Calculated properties

aqueous conversion of [Hg(SO4)(H2O)5] (octahedral, singlet, ligand bound by 1 sulfuryl O) to [Hg(SO4)(H2O)3] (seesaw, singlet, ligand bound by 1 sulfuryl O), balanced by liquid water; ligand, in any protonation state: sulfate / LC-ωPBE-D3(BJ)/SMD//B3LYP-D4 with no outer waters (remark: not checked against measurements) / standard ΔG at 25 °C -0.5 kJ/mol
pristine Ir(111), F atom (in F5Mo; bonded to Mo, and to Ir of the surface; one of 2 alike) of the adsorbed product of the step MoF6 → MoF5* + F*, coverage 0.98 per nm² / PBEsol ΔSCF on r2SCAN+rVV10 geometries (remark: not checked against measurements; the product may have lower forms) / chemical shift of the fluorine 1s binding energy relative to fluorine bonded to molybdenum in MoF6 vapour, corrected by adding the work function of the adsorbate-free surface -4.29 eV
CH3C(CH2)CHC(CH2)CH2/Ru(10-15) adsorption system / rev-vdW-DF2 (remark: this method missed its lab check) / formation energy relative to CH4(g) and H2(g) 3.74 eV
InGaZnO4 (IGZO) (P2/m, no. 10), Cr dopant on a Ga site, with its cations ordered, net spin 2 μB at charge +1 and 3 μB at charge 0 / r²SCAN (remark: from an extrapolated curve; such values missed their lab check) / E_rel (q = 0, from the q = +1 geometry) 1.02 eV / Huang-Rhys parameter for charge state 0, from the relaxed geometry of charge state +1 29